crystal; system; theory; remark; result
amorphous Si3N4 with 4.3 NH2 and 4.3 NH per nm²; "reaction N-H* + Hf(NMe2)4 → N-Hf(NMe2)3* + HNMe2 (Hf(NMe2)4 = tetrakis(dimethylamido)hafnium) at a full inhibitor layer of methanesulfonic acid (bound by MeSO3H + NH2* → CH3SO3* + NH3; 3.4 per nm²), less one molecule per cell,, 1.16 nm² cell"; r2SCAN+rVV10; "not checked against measurements; its edge-sharing tetrahedra may be unusually reactive; one patch of a glass that a learned potential made; the slab has a lower form"; "E_TS − E(separated reactants) 0.25 eV; activation energy from the adsorbed state 1.27 eV; TS energy on the inhibited surface relative to that on the uninhibited surface, each at its best site 1.16 eV; E(adsorbed products) − E(separated reactants) -0.06 eV; reaction energy from the separated reactants to the separated products -0.30 eV"
bare Ru(0001); "reaction Ru(cymene)(chd) → Ru(cymene)* + chd* (Ru(cymene)(chd) = (1,3-cyclohexadiene)(p-cymene)ruthenium) at a full inhibitor layer of butanethiol (bound by BuSH → C4H9S* + ½ H2; 5.7 per nm²), less one molecule per cell,, 1.57 nm² cell"; optB88-vdW//r2SCAN+rVV10; "not checked against measurements; from a constrained structure, not a true saddle"; "E_TS − E(separated reactants) 5.28 eV; activation energy from the adsorbed state 6.36 eV; TS energy on the inhibited surface relative to that on the uninhibited surface, each at its best site 7.34 eV"
a-HfO₂ with an OH site density of 6.7 sites/nm²; "reaction O-H* + Ru(tmm)(CO)3 → O-Ru(CO)3(tmm·H)* (Ru(tmm)(CO)3 = tricarbonyl(trimethylenemethane)ruthenium) at a full inhibitor layer of 3-hexyne (bound by hexyne + H* → C6H11*; 2.5 per nm²), less one molecule per cell,, 1.19 nm² cell"; HSE06-D3(BJ)//r2SCAN+rVV10; "not checked against measurements; from a constrained structure, not a true saddle; one patch of a glass that a learned potential made; the true top may be higher"; "E_TS − E(separated reactants) 0.59 eV; activation energy from the adsorbed state 1.49 eV; TS energy on the inhibited surface relative to that on the uninhibited surface, each at its best site 0.19 eV"
SiO₂ (amorphous, dried, strained exposed Si, 1.4 free OH/nm²); "reaction O-H* + Hf(NMe2)4 → O-Hf(NMe2)3* + HNMe2 (Hf(NMe2)4 = tetrakis(dimethylamido)hafnium) at a full inhibitor layer of butanethiol (bound by BuSH → C4H9S* + H*; 0.7 per nm²), 1.45 nm² cell"; HSE06-D3(BJ)//r2SCAN+rVV10; "not checked against measurements; from a constrained structure, not a true saddle; one patch of a glass that a learned potential made; the slab has a lower form"; "E_TS − E(separated reactants) -1.05 eV; activation energy from the adsorbed state 1.11 eV"
bare Cu(111); "reaction HfCp(NMe2)3 → Hf(C5H5)(NMe2)2* + NMe2* (HfCp(NMe2)3 = (cyclopentadienyl)tris(dimethylamido)hafnium) at a full inhibitor layer of pivalic acid (bound by tBuCOOH → C5H9O2* + ½ H2; 3.4 per nm²), 1.48 nm² cell"; optB88-vdW//r2SCAN+rVV10; "not checked against measurements; a structure isn't fully relaxed; from a constrained structure, not a true saddle; the inhibitors move aside, over an unknown barrier"; "E_TS − E(separated reactants) 2.85 eV; activation energy from the adsorbed state 3.69 eV; TS energy on the inhibited surface relative to that on the uninhibited surface, each at its best site 3.25 eV"
a-Al₂O₃ with an OH site density of 7.2 sites/nm²; reaction O-H* + Hf(MeCp)2Me2 → O-Hf(MeCp)Me2* + MeCpH (Hf(MeCp)2Me2 = dimethylbis(methylcyclopentadienyl)hafnium), 2.22 nm² cell; r2SCAN+rVV10; "this method missed its lab check on barriers; one patch of a glass that a learned potential made; the slab has a lower form"; E_TS − E(separated reactants) -0.20 eV
clean TiN(100) surface; "reaction [CH3S]* + MoCl5 → Cl* + [CH3S]MoCl4* at a full inhibitor layer of methanethiol (bound by MeSH → CH3S* + ½ H2; 6.2 per nm²), less one molecule per cell,, 1.78 nm² cell"; r2SCAN+rVV10; "not checked against measurements; from a constrained structure, not a true saddle; the top may be a constrained point on the way into the layer"; E_TS − E(separated reactants) -1.38 eV
clean W(110); "reaction MoO2Cl2 → MoO2Cl* + Cl* at a full inhibitor layer of aniline (bound by aniline → C6H6N* + ½ H2; 2.0 per nm²), 1.48 nm² cell"; rev-vdW-DF2//r2SCAN+rVV10; "not checked against measurements; an unconfirmed saddle"; E_TS − E(separated reactants) -4.43 eV